First-principles data

DFT-HSE06 gives monoclinic gallium(II) sulfide [C2/m, no. 12] a calculated minimum direct band gap of 2.91 eV and a calculated E_gap with SO coupling of 2.88 eV. As measured, GaS (P63/mmc) has a band gap of 2.5 eV. As measured, GaS (hexagonal, P63/mmc) has a smallest direct gap of 3.05 eV.